{"compound": "TaW7", "space_group": "R-3m, rhombohedral", "method": "r2SCAN", "ratio of absorption cross-section to particle volume for a small sphere suspended in water at wavelengths of 400 to 700 nm [μm²/μm³]": 11, "ratio of absorption cross-section to particle volume for a small sphere suspended in water at wavelengths of 700 to 1350 nm [μm²/μm³]": 4.7}
{"compound": "Ca2PdGa7", "space_group": "P-4m2, tetragonal", "method": "r2SCAN", "ratio of absorption cross-section to particle volume for a small sphere suspended in water at wavelengths of 400 to 700 nm [μm²/μm³]": 12, "ratio of absorption cross-section to particle volume for a small sphere suspended in water at wavelengths of 700 to 1350 nm [μm²/μm³]": 5.7}
{"compound": "La5Bi4S", "space_group": "Immm, orthorhombic", "method": "r2SCAN+rVV10", "ratio of absorption cross-section to particle volume for a small sphere suspended in water at wavelengths of 400 to 700 nm [μm²/μm³]": 11, "ratio of absorption cross-section to particle volume for a small sphere suspended in water at wavelengths of 700 to 1350 nm [μm²/μm³]": 3.9}
{"compound": "Ca3Au4Sn2", "space_group": "C2/m", "method": "r2SCAN", "ratio of absorption cross-section to particle volume for a small sphere suspended in water at wavelengths of 400 to 700 nm [μm²/μm³]": 23, "ratio of absorption cross-section to particle volume for a small sphere suspended in water at wavelengths of 700 to 1350 nm [μm²/μm³]": 6.6}
{"compound": "CoNiZn2", "space_group": "I4/mmm, tetragonal", "method": "r2SCAN", "ratio of absorption cross-section to particle volume for a small sphere suspended in water at wavelengths of 400 to 700 nm [μm²/μm³]": 20, "ratio of absorption cross-section to particle volume for a small sphere suspended in water at wavelengths of 700 to 1350 nm [μm²/μm³]": 4.3}
{"compound": "Ca2CuP2", "space_group": "C2/m", "method": "r2SCAN", "ratio of absorption cross-section to particle volume for a small sphere suspended in water at wavelengths of 400 to 700 nm [μm²/μm³]": 9.2, "ratio of absorption cross-section to particle volume for a small sphere suspended in water at wavelengths of 700 to 1350 nm [μm²/μm³]": 2.1}
{"compound": "BaSr3Zn8", "space_group": "P3m1, trigonal", "method": "r2SCAN", "ratio of absorption cross-section to particle volume for a small sphere suspended in water at wavelengths of 400 to 700 nm [μm²/μm³]": 19, "ratio of absorption cross-section to particle volume for a small sphere suspended in water at wavelengths of 700 to 1350 nm [μm²/μm³]": 4.9}
{"compound": "CaRhAuSi2", "space_group": "I-4m2", "method": "r2SCAN", "ratio of absorption cross-section to particle volume for a small sphere suspended in water at wavelengths of 400 to 700 nm [μm²/μm³]": 26, "ratio of absorption cross-section to particle volume for a small sphere suspended in water at wavelengths of 700 to 1350 nm [μm²/μm³]": 6.0}
{"compound": "MnNiSi", "space_group": "P-62m, hexagonal", "method": "r2SCAN", "ratio of absorption cross-section to particle volume for a small sphere suspended in water at wavelengths of 400 to 700 nm [μm²/μm³]": 14, "ratio of absorption cross-section to particle volume for a small sphere suspended in water at wavelengths of 700 to 1350 nm [μm²/μm³]": 4.8}
{"compound": "LiRhZnSn", "space_group": "F-43m", "method": "r2SCAN", "ratio of absorption cross-section to particle volume for a small sphere suspended in water at wavelengths of 400 to 700 nm [μm²/μm³]": 24, "ratio of absorption cross-section to particle volume for a small sphere suspended in water at wavelengths of 700 to 1350 nm [μm²/μm³]": 6.3}
{"compound": "MgRhPdZn", "space_group": "F-43m, cubic", "method": "r2SCAN", "ratio of absorption cross-section to particle volume for a small sphere suspended in water at wavelengths of 400 to 700 nm [μm²/μm³]": 19, "ratio of absorption cross-section to particle volume for a small sphere suspended in water at wavelengths of 700 to 1350 nm [μm²/μm³]": 6.1}
{"compound": "In7Ga2", "space_group": "P-31m, trigonal", "method": "r2SCAN", "ratio of absorption cross-section to particle volume for a small sphere suspended in water at wavelengths of 400 to 700 nm [μm²/μm³]": 5.8, "ratio of absorption cross-section to particle volume for a small sphere suspended in water at wavelengths of 700 to 1350 nm [μm²/μm³]": 2.0}
{"compound": "YPt2In3", "space_group": "P6/mmm, hexagonal", "method": "r2SCAN", "ratio of absorption cross-section to particle volume for a small sphere suspended in water at wavelengths of 400 to 700 nm [μm²/μm³]": 18, "ratio of absorption cross-section to particle volume for a small sphere suspended in water at wavelengths of 700 to 1350 nm [μm²/μm³]": 7.9}
{"compound": "Y4Rh3Ag", "space_group": "P4/mmm", "method": "r2SCAN", "ratio of absorption cross-section to particle volume for a small sphere suspended in water at wavelengths of 400 to 700 nm [μm²/μm³]": 26, "ratio of absorption cross-section to particle volume for a small sphere suspended in water at wavelengths of 700 to 1350 nm [μm²/μm³]": 6.1}
{"compound": "Ca2As", "space_group": "I4/mmm, tetragonal", "method": "r2SCAN+rVV10", "ratio of absorption cross-section to particle volume for a small sphere suspended in water at wavelengths of 400 to 700 nm [μm²/μm³]": 5.6, "ratio of absorption cross-section to particle volume for a small sphere suspended in water at wavelengths of 700 to 1350 nm [μm²/μm³]": 2.6}
{"compound": "Mg2Pt9Sb", "space_group": "P4/mmm, tetragonal", "method": "r2SCAN", "ratio of absorption cross-section to particle volume for a small sphere suspended in water at wavelengths of 400 to 700 nm [μm²/μm³]": 11, "ratio of absorption cross-section to particle volume for a small sphere suspended in water at wavelengths of 700 to 1350 nm [μm²/μm³]": 3.4}